Calculated properties

Task: estimate the r²SCAN result for the C_O–H_i complex in m-HfO2 (+1 charge state, on the oxygen site with 3 hafnium neighbors between 2.04 and 2.14 Å).
Answer: Bader charge of O (one atom 1.7 Å from the defect's centre) -1.18 e, Bader charge of Hf (mean over 2 atoms 2.4 Å from the defect's centre) 2.54 e, Bader charge of O (one atom 2.4 Å from the defect's centre) -1.29 e, Bader charge of Hf (one atom 2.6 Å from the defect's centre) 2.65 e, Bader charge of O (mean over 2 atoms 2.6 Å from the defect's centre) -1.35 e and Bader charge of O (one atom 2.7 Å from the defect's centre) -1.35 e

Task: estimate the r2SCAN on r2SCAN+rVV10 geometries result for an O atom (in BCl3HHfO2; bonded to B and Hf; accepting an H bond from O) of the adsorbed product of the step B-O-H* + HfCl4 → B-O-HfCl3* + HCl (earlier: BCl3 binds at O-H and loses Cl as HCl, then H2O replaces the grafted group's Cl with OH, releasing HCl (twice)) on α-cristobalite SiO2(101) with 4.9 single silanols per nm² (coverage 0.61 per nm²) (remark: the product may have lower forms).
Answer: Bader charge of O (ground state) -1.44 e, Bader charge of O (with the core hole, counting its charge) -0.83 e and adsorbate's gain of Bader electrons with the core hole (which overstates the charge transfer) 0.14

Task: estimate the r2SCAN on r2SCAN+rVV10 geometries result for a surface O atom (bonded to 3 Ir, and to Al of the adsorbate; 0.1 Å above the adsorbate-free surface's top heavy atom) beside intact adsorbed AlMe2Cl on 0.25 ML O(fcc)/Ir(111)-(2×2) (at a coverage of 0.98/nm²) (remark: at best metastable, as a reacted form is lower).
Answer: Bader charge of O (ground state) -1.13 e and Bader charge of O (with the core hole, counting its charge) -0.80 e

Q: What does r2SCAN on r2SCAN+rVV10 geometries give for a surface O atom (bonded to H and Zr, and to Hf of the adsorbate; 0.8 Å above the adsorbate-free surface's top heavy atom) beside reacted Hf(NEtMe)4 (turned into C12H33HfN4 (with H from the slab, on O and Zr)) on monoclinic ZrO2(-111) hydroxylated to 4.5 bridged OH groups/nm² (at a coverage of 0.75/nm²) (remark: other products may be lower)?
A: The Bader charge of O (ground state) is -1.36 e and the Bader charge of O (with the core hole, counting its charge) is -1.02 e.

Q: What does r2SCAN on r2SCAN+rVV10 geometries give for a surface O atom (bonded to 3 Al, and to O of the adsorbate; 0.2 Å below the adsorbate-free surface's top heavy atom) beside adsorbed atomic O on clean (0001) face of Al2O3 in the alpha phase (at a coverage of 0.73/nm²)?
A: The Bader charge of O (ground state) is -1.03 e.

Q: What does r²SCAN give for the Sn_Ga defect in InGaZnO4 (P2/m, monoclinic) (ordered rows of gallium and zinc, defect charge +1)?
A: The Bader charge of O (mean over 4 atoms 2.0 Å from the defect's centre) is -1.29 e, the Bader charge of O (one atom 2.1 Å from the defect's centre) is -1.30 e, the Bader charge of Ga (one atom 3.2 Å from the defect's centre) is 1.92 e, the Bader charge of Zn (mean over 2 atoms 3.2 Å from the defect's centre) is 1.33 e, the Bader charge of Ga (mean over 2 atoms 3.4 Å from the defect's centre) is 1.93 e and the Bader charge of Zn (mean over 4 atoms 3.4 Å from the defect's centre) is 1.33 e.